compound  case  theory  remark  result
non-crystalline In-Zn oxide of metal composition In:Zn = 5:1  O atom (bonded to 3 In and 1 Zn; 3.83 Å from the defect) at interstitial H (charge +1; as a hydroxyl; nearest metals In at 2.5 Å, In at 2.6 Å, In at 2.7 Å, In at 2.8 Å and In at 3.2 Å)  r²SCAN  not checked against measurements; a learned potential made the glass; without the cell's charged background, about 0.2 eV higher per unit of positive charge; with the core hole its sign may differ  O 1s binding energy shift without final-state effects, relative to the O average in the defect-free film -0.08 eV; O 1s binding energy shift without final-state effects, relative to the same atom in the absence of the defect 0.12 eV
amorphous In-Zn oxide (In:Zn = 1:5)  O atom (bonded to 4 Zn; 3.23 Å from the defect) at an O vacancy (charge +2; the missing O was bonded to 2 In and 2 Zn; nearest metals In at 2.4 Å, In at 2.5 Å, Zn at 2.6 Å, Zn at 2.6 Å and Zn at 3.4 Å)  r²SCAN  not checked against measurements; a learned potential made the glass; without the cell's charged background, about 0.2 eV higher per unit of positive charge; with the core hole its sign may differ  O 1s binding energy shift without final-state effects, relative to the O average in the defect-free film 0.43 eV; O 1s binding energy shift without final-state effects, relative to the same atom in the absence of the defect 0.12 eV
amorphous In-Ga-Zn oxide (In:Ga:Zn = 4:1:1)  O atom (bonded to 3 In; 3.94 Å from the defect) at interstitial H (charge -1; as H on metal; nearest metals Zn at 1.8 Å, In at 1.8 Å, Zn at 3.2 Å, Ga at 3.4 Å and Ga at 3.7 Å)  r²SCAN  not checked against measurements; a learned potential made the glass; usually not the lowest form at this charge; includes a lasting rearrangement of the glass; without the cell's charged background, about 0.2 eV higher per unit of positive charge; with the core hole its sign may differ  O 1s binding energy shift without final-state effects, relative to the O average in the defect-free film -0.51 eV; O 1s binding energy shift without final-state effects, relative to the same atom in the absence of the defect 0.15 eV
non-crystalline In-Ga oxide of metal composition In:Ga = 1:2  O atom (bonded to 3 In and 1 Ga; 2.73 Å from the defect) at an O vacancy holding one H (charge +1; as H on metal; the missing O was bonded to 1 In and 2 Ga; nearest metals Ga at 1.7 Å, In at 2.0 Å, Ga at 2.6 Å, Ga at 3.3 Å and In at 3.4 Å)  r²SCAN  not checked against measurements; a learned potential made the glass; without the cell's charged background, about 0.2 eV higher per unit of positive charge; with the core hole its sign may differ  O 1s binding energy shift without final-state effects, relative to the O average in the defect-free film -0.09 eV; O 1s binding energy shift without final-state effects, relative to the same atom in the absence of the defect 0.07 eV
amorphous multicomponent oxide with In, Ga and Zn cations in a mole ratio of 5:1:3  O atom (bonded to 2 In and 2 Zn; 3.25 Å from the defect) at an O vacancy holding one H (charge +1; as H on metal; the missing O was bonded to 1 In, 1 Ga and 1 Zn; nearest metals Ga at 1.7 Å, Zn at 1.8 Å, In at 2.3 Å, Zn at 3.4 Å and In at 3.5 Å)  r²SCAN  not checked against measurements; a learned potential made the glass; without the cell's charged background, about 0.2 eV higher per unit of positive charge; with the core hole its sign may differ  O 1s binding energy shift without final-state effects, relative to the O average in the defect-free film 0.41 eV; O 1s binding energy shift without final-state effects, relative to the same atom in the absence of the defect 0.13 eV
amorphous In-Ga-Zn oxide (In:Ga:Zn = 3:1:1)  O atom (bonded to 1 In and 2 Zn; 3.04 Å from the defect) at interstitial H (charge +1; as a hydroxyl; nearest metals In at 2.6 Å, In at 2.6 Å, In at 2.6 Å, Ga at 2.7 Å and In at 2.8 Å)  r²SCAN  not checked against measurements; a learned potential made the glass; includes a lasting rearrangement of the glass; without the cell's charged background, about 0.2 eV higher per unit of positive charge; with the core hole its sign may differ  O 1s binding energy shift without final-state effects, relative to the O average in the defect-free film -0.63 eV; O 1s binding energy shift without final-state effects, relative to the same atom in the absence of the defect -0.02 eV
amorphous-phase Ga2O3  O atom (bonded to 3 Ga; 2.32 Å from the defect) at interstitial H (charge -1; as H on metal; nearest metals Ga at 1.5 Å, Ga at 2.6 Å, Ga at 3.4 Å, Ga at 3.4 Å and Ga at 3.5 Å)  r²SCAN  not checked against measurements; a learned potential made the glass; usually not the lowest form at this charge; without the cell's charged background, about 0.2 eV higher per unit of positive charge; with the core hole its sign may differ  O 1s binding energy shift without final-state effects, relative to the O average in the defect-free film -0.44 eV; O 1s binding energy shift without final-state effects, relative to the same atom in the absence of the defect -0.30 eV
InGaZnO4 (amorphous, quench rate = 3 K/ps)  O atom (bonded to 1 Ga and 2 Zn; to 1 Ga and 3 Zn without the defect; 2.35 Å from the defect) at an O vacancy holding two H (charge 0; as two H on metals; the missing O was bonded to 2 In and 2 Zn; nearest metals In at 2.0 Å, Zn at 2.0 Å, Zn at 2.2 Å, In at 2.7 Å and Ga at 3.3 Å)  r²SCAN  not checked against measurements; a learned potential made the glass; with the core hole its sign may differ  O 1s binding energy shift without final-state effects, relative to the O average in the defect-free film -0.66 eV; O 1s binding energy shift without final-state effects, relative to the same atom in the absence of the defect -0.05 eV
amorphous multicomponent oxide with In, Ga and Zn cations in a mole ratio of 2:1:3  O atom (bonded to 1 In and 3 Zn; to 4 Zn without the defect; 2.72 Å from the defect) at interstitial H (charge +1; as a hydroxyl; nearest metals Zn at 2.4 Å, Ga at 2.4 Å, In at 2.4 Å, Zn at 2.6 Å and In at 2.7 Å)  r²SCAN  not checked against measurements; a learned potential made the glass; includes a lasting rearrangement of the glass; without the cell's charged background, about 0.2 eV higher per unit of positive charge; with the core hole its sign may differ  O 1s binding energy shift without final-state effects, relative to the O average in the defect-free film -0.41 eV; O 1s binding energy shift without final-state effects, relative to the same atom in the absence of the defect -0.20 eV
amorphous multicomponent oxide with In, Ga and Zn cations in a mole ratio of 1:4:1  O atom (bonded to 1 In and 2 Ga; 2.53 Å from the defect) at an O vacancy holding one H (charge +1; as H on metal; the missing O was bonded to 3 Ga; nearest metals Ga at 1.7 Å, Ga at 1.9 Å, Ga at 2.4 Å, Ga at 3.6 Å and Ga at 3.8 Å)  r²SCAN  not checked against measurements; a learned potential made the glass; without the cell's charged background, about 0.2 eV higher per unit of positive charge; with the core hole its sign may differ  O 1s binding energy shift without final-state effects, relative to the O average in the defect-free film 0.19 eV; O 1s binding energy shift without final-state effects, relative to the same atom in the absence of the defect 0.48 eV
amorphous multicomponent oxide with In, Ga and Zn cations in a mole ratio of 3:2:1  O atom (bonded to 3 In and 1 Zn; 3.04 Å from the defect) at interstitial H (charge -1; as H on metal; nearest metals In at 1.8 Å, Ga at 2.5 Å, Zn at 2.7 Å, In at 3.0 Å and Ga at 3.1 Å)  r²SCAN  not checked against measurements; a learned potential made the glass; usually not the lowest form at this charge; without the cell's charged background, about 0.2 eV higher per unit of positive charge; with the core hole its sign may differ  O 1s binding energy shift without final-state effects, relative to the O average in the defect-free film -0.03 eV; O 1s binding energy shift without final-state effects, relative to the same atom in the absence of the defect -0.10 eV
amorphous multicomponent oxide with In, Ga and Zn cations in a mole ratio of 2:1:2  O atom (bonded to 2 In and 1 Zn; 3.33 Å from the defect) at two interstitial H from a split H2 (charge 0; as one H on metal and a hydroxyl; the metals nearest to either H are Zn at 1.6 Å, In at 2.7 Å, In at 2.8 Å, Zn at 2.8 Å and In at 3.1 Å)  r²SCAN  not checked against measurements; a learned potential made the glass; with the core hole its sign may differ  O 1s binding energy shift without final-state effects, relative to the O average in the defect-free film -0.06 eV; O 1s binding energy shift without final-state effects, relative to the same atom in the absence of the defect -0.04 eV
non-crystalline In-Ga oxide of metal composition In:Ga = 2:1  O atom (bonded to 2 In and 1 Ga; 3.48 Å from the defect) at interstitial H (charge +1; as a hydroxyl; nearest metals In at 2.6 Å, In at 2.8 Å, In at 2.8 Å, Ga at 3.3 Å and In at 3.6 Å)  r²SCAN  not checked against measurements; a learned potential made the glass; without the cell's charged background, about 0.2 eV higher per unit of positive charge; with the core hole its sign may differ  O 1s binding energy shift without final-state effects, relative to the O average in the defect-free film 0.17 eV; O 1s binding energy shift without final-state effects, relative to the same atom in the absence of the defect -0.09 eV
non-crystalline Ga-Zn oxide of metal composition Ga:Zn = 1:1  O vacancy (charge 0)  r²SCAN  not checked against measurements; a learned potential made the glass; with the core hole its sign may differ; some sites include a lasting rearrangement of the glass  average over 32 defect sites of the mean initial-state O 1s core-level binding-energy shift of O atoms within 4 Å of the defect, relative to the same atoms without the defect -0.03 eV; initial-state O 1s BE shift (avg. over O within 4 Å of the defect vs. same atoms without it, min. of 32 sites) -0.19 eV; initial-state O 1s BE shift (avg. over O within 4 Å of the defect vs. same atoms without it, max. of 32 sites) 0.12 eV; 1σ of the initial-state O 1s ΔBE across 32 sites (mean over O within 4 Å of the defect, vs. the same atoms without the defect) 0.08 eV
amorphous multicomponent oxide with In, Ga and Zn cations in a mole ratio of 1:2:1  O atom (bonded to 1 In and 3 Ga; 3.15 Å from the defect) at interstitial H (charge +1; as a hydroxyl; nearest metals Ga at 2.3 Å, In at 2.6 Å, Ga at 2.8 Å, Ga at 2.8 Å and Ga at 2.9 Å)  r²SCAN  not checked against measurements; a learned potential made the glass; without the cell's charged background, about 0.2 eV higher per unit of positive charge; with the core hole its sign may differ  O 1s binding energy shift without final-state effects, relative to the O average in the defect-free film 0.18 eV; O 1s binding energy shift without final-state effects, relative to the same atom in the absence of the defect 0.04 eV
non-crystalline Ga-Zn oxide of metal composition Ga:Zn = 5:1  O atom (bonded to 3 Ga; to 4 Ga without the defect; 2.77 Å from the defect) at an O vacancy (charge +2; the missing O was bonded to 3 Ga; nearest metals Ga at 2.6 Å, Ga at 2.7 Å, Ga at 2.8 Å, Ga at 3.0 Å and Ga at 3.4 Å)  r²SCAN  not checked against measurements; a learned potential made the glass; without the cell's charged background, about 0.2 eV higher per unit of positive charge; with the core hole its sign may differ  O 1s binding energy shift without final-state effects, relative to the O average in the defect-free film 0.37 eV; O 1s binding energy shift without final-state effects, relative to the same atom in the absence of the defect -0.47 eV
non-crystalline Ga-Zn oxide of metal composition Ga:Zn = 2:1  O atom (bonded to 2 Ga and 2 Zn; 3.14 Å from the defect) at interstitial H (charge -1; as H on metal; nearest metals Zn at 1.6 Å, Zn at 1.7 Å, Zn at 2.8 Å, Ga at 3.0 Å and Zn at 3.1 Å)  r²SCAN  not checked against measurements; a learned potential made the glass; usually not the lowest form at this charge; without the cell's charged background, about 0.2 eV higher per unit of positive charge; with the core hole its sign may differ  O 1s binding energy shift without final-state effects, relative to the O average in the defect-free film -0.03 eV; O 1s binding energy shift without final-state effects, relative to the same atom in the absence of the defect -0.08 eV
amorphous multicomponent oxide with In, Ga and Zn cations in a mole ratio of 1:1:2  O atom (bonded to 3 In and 1 Zn; 3.49 Å from the defect) at an O vacancy (charge +2; the missing O was bonded to 1 In and 2 Ga; nearest metals Ga at 1.8 Å, In at 2.4 Å, Ga at 2.7 Å, Ga at 3.2 Å and In at 3.6 Å)  r²SCAN  not checked against measurements; a learned potential made the glass; without the cell's charged background, about 0.2 eV higher per unit of positive charge; with the core hole its sign may differ  O 1s binding energy shift without final-state effects, relative to the O average in the defect-free film -0.24 eV; O 1s binding energy shift without final-state effects, relative to the same atom in the absence of the defect 0.11 eV
amorphous In-Ga-Zn oxide (In:Ga:Zn = 2:3:1)  O atom (bonded to 1 In and 2 Ga; to 2 In and 2 Ga without the defect; 3.14 Å from the defect) at an O vacancy holding one H (charge +1; as H on metal; the missing O was bonded to 3 In; nearest metals In at 2.0 Å, In at 2.1 Å, In at 2.4 Å, Ga at 3.1 Å and Zn at 3.3 Å)  r²SCAN  not checked against measurements; a learned potential made the glass; without the cell's charged background, about 0.2 eV higher per unit of positive charge; with the core hole its sign may differ  O 1s binding energy shift without final-state effects, relative to the O average in the defect-free film 0.63 eV; O 1s binding energy shift without final-state effects, relative to the same atom in the absence of the defect 0.03 eV
amorphous multicomponent oxide with In, Ga and Zn cations in a mole ratio of 1:1:4  O atom (bonded to 1 In, 1 Ga and 2 Zn; 2.98 Å from the defect) at an O vacancy holding one H (charge +1; as H on metal; the missing O was bonded to 2 Ga and 2 Zn; nearest metals Ga at 1.8 Å, Ga at 1.9 Å, Zn at 2.5 Å, Zn at 2.7 Å and Zn at 3.3 Å)  r²SCAN  not checked against measurements; a learned potential made the glass; includes a lasting rearrangement of the glass; without the cell's charged background, about 0.2 eV higher per unit of positive charge; with the core hole its sign may differ  O 1s binding energy shift without final-state effects, relative to the O average in the defect-free film 0.48 eV; O 1s binding energy shift without final-state effects, relative to the same atom in the absence of the defect -0.01 eV
amorphous In-Ga-Zn oxide (In:Ga:Zn = 1:3:2)  O atom (bonded to 2 Ga and 1 Zn; 3.82 Å from the defect) at an O vacancy (charge 0; the missing O was bonded to 1 In, 2 Ga and 1 Zn; nearest metals In at 1.6 Å, Ga at 2.0 Å, Zn at 2.1 Å, Ga at 2.2 Å and Zn at 3.6 Å)  r²SCAN  not checked against measurements; a learned potential made the glass; with the core hole its sign may differ  O 1s binding energy shift without final-state effects, relative to the O average in the defect-free film -0.25 eV; O 1s binding energy shift without final-state effects, relative to the same atom in the absence of the defect 0.05 eV
amorphous Ga-Zn oxide (Ga:Zn = 1:2)  O atom (neighbours Ga at 1.87 Å (which has 4 O), Zn at 1.97 Å (4 O), Zn at 2.03 Å (4 O), Zn at 2.43 Å (5 O); 2.29 Å from the defect) at an O vacancy (charge +2; the missing O was bonded to 1 Ga and 2 Zn; nearest metals Zn at 2.0 Å, Ga at 2.0 Å, Zn at 2.2 Å, Ga at 3.2 Å and Zn at 3.2 Å)  r²SCAN  not checked against measurements; a learned potential made the glass; includes a lasting rearrangement of the glass; without the cell's charged background, about 0.2 eV higher per unit of positive charge; with the core hole its sign may differ  O 1s binding energy shift without final-state effects, relative to the O average in the defect-free film 0.28 eV; O 1s binding energy shift without final-state effects, relative to the same atom in the absence of the defect 0.62 eV
amorphous In-Zn oxide (In:Zn = 1:2)  O atom (bonded to 2 In and 2 Zn; 3.49 Å from the defect) at interstitial H (charge -1; as H on metal; nearest metals Zn at 1.7 Å, Zn at 1.8 Å, In at 2.9 Å, Zn at 3.0 Å and Zn at 3.2 Å)  r²SCAN  not checked against measurements; a learned potential made the glass; usually not the lowest form at this charge; without the cell's charged background, about 0.2 eV higher per unit of positive charge; with the core hole its sign may differ  O 1s binding energy shift without final-state effects, relative to the O average in the defect-free film 0.08 eV; O 1s binding energy shift without final-state effects, relative to the same atom in the absence of the defect -0.15 eV
non-crystalline In-Ga oxide of metal composition In:Ga = 1:5  O atom (bonded to 3 Ga; 3.61 Å from the defect) at an O vacancy with two H 3.9 and 4.1 Å away (charge 0; as two H on metals; the missing O was bonded to 3 Ga; the metals nearest to the vacant site are Ga at 2.1 Å, Ga at 2.1 Å, Ga at 2.8 Å, Ga at 2.9 Å and Ga at 2.9 Å)  r²SCAN  not checked against measurements; a learned potential made the glass; includes a lasting rearrangement of the glass; with the core hole its sign may differ  O 1s binding energy shift without final-state effects, relative to the O average in the defect-free film 0.32 eV; O 1s binding energy shift without final-state effects, relative to the same atom in the absence of the defect -0.20 eV